Computed values

## intermetallic LaAu2Bi in P63/mmc
r2SCAN+rVV10 results
width of the photon-energy range with hyperbolic dispersion: 0.00 eV
mean imaginary dielectric constant ε₂ due to interband transitions at wavelengths of 800 to 2500 nm: 39

## intermetallic CaLa2Au3 in Cmmm
r2SCAN results
width of the photon-energy range with hyperbolic dispersion: 0.00 eV
mean imaginary dielectric constant ε₂ due to interband transitions at wavelengths of 800 to 2500 nm: 29

## Cu2ZnAsS4 in I-42m
r2SCAN results
width of the photon-energy range with hyperbolic dispersion: 0.12 eV
mean imaginary dielectric constant ε₂ due to interband transitions at wavelengths of 800 to 2500 nm: 4.4

## scandium monotelluride in P-6m2
r2SCAN+rVV10 results
width of the photon-energy range with hyperbolic dispersion: 0.00 eV
mean imaginary dielectric constant ε₂ due to interband transitions at wavelengths of 800 to 2500 nm: 8.0

## intermetallic BaPdPtGa2 in P4/nmm
r2SCAN results
width of the photon-energy range with hyperbolic dispersion: 0.00 eV
mean imaginary dielectric constant ε₂ due to interband transitions at wavelengths of 800 to 2500 nm: 36

## intermetallic Nb3V8In in P3m1
r2SCAN results
width of the photon-energy range with hyperbolic dispersion: 0.00 eV
mean imaginary dielectric constant ε₂ due to interband transitions at wavelengths of 800 to 2500 nm: 59

## CaCu5-type ThFe5
r2SCAN results
width of the photon-energy range with hyperbolic dispersion: 0.00 eV
mean imaginary dielectric constant ε₂ due to interband transitions at wavelengths of 800 to 2500 nm: 37

## Ca2ScPd3 in P4/mmm
r2SCAN results
width of the photon-energy range with hyperbolic dispersion: 0.00 eV
mean imaginary dielectric constant ε₂ due to interband transitions at wavelengths of 800 to 2500 nm: 35

## intermetallic ScAgIn in P63/mmc
r2SCAN results
width of the photon-energy range with hyperbolic dispersion: 0.00 eV
mean imaginary dielectric constant ε₂ due to interband transitions at wavelengths of 800 to 2500 nm: 15

## intermetallic SnBi in I-4m2
r2SCAN+rVV10 results
width of the photon-energy range with hyperbolic dispersion: 0.00 eV
mean imaginary dielectric constant ε₂ due to interband transitions at wavelengths of 800 to 2500 nm: 56

## Ba4PI2Br in P2/m
r2SCAN+rVV10 results
width of the photon-energy range with hyperbolic dispersion: 0.00 eV
mean imaginary dielectric constant ε₂ due to interband transitions at wavelengths of 800 to 2500 nm: 5.4

## Ba2CuGa3Sn4 in P-4m2
r2SCAN results
width of the photon-energy range with hyperbolic dispersion: 0.32 eV
mean imaginary dielectric constant ε₂ due to interband transitions at wavelengths of 800 to 2500 nm: 24

## intermetallic Tb6Ni2Ga in Immm
r2SCAN results
width of the photon-energy range with hyperbolic dispersion: 0.00 eV
mean imaginary dielectric constant ε₂ due to interband transitions at wavelengths of 800 to 2500 nm: 41

## Ca5Mg4In in P4/mmm
r2SCAN results
width of the photon-energy range with hyperbolic dispersion: 0.00 eV
mean imaginary dielectric constant ε₂ due to interband transitions at wavelengths of 800 to 2500 nm: 11

## ordered Mg0.8Zn0.2 in I4/m
r2SCAN results
width of the photon-energy range with hyperbolic dispersion: 0.00 eV
mean imaginary dielectric constant ε₂ due to interband transitions at wavelengths of 800 to 2500 nm: 66

## intermetallic Hf3Rh in P4/mmm
r2SCAN results
width of the photon-energy range with hyperbolic dispersion: 0.00 eV
mean imaginary dielectric constant ε₂ due to interband transitions at wavelengths of 800 to 2500 nm: 42